Computed values

bismuth volume diffusion in crystalline fcc rhodium | GGA-PBEsol (remark: the same calculation in r2SCAN missed its lab check) | energy of the substitutional Bi above the most stable state of Bi there 0.00 eV | energy of the pair of substitutional Bi and a vacancy on Rh sites above the most stable state of Bi there 1.40 eV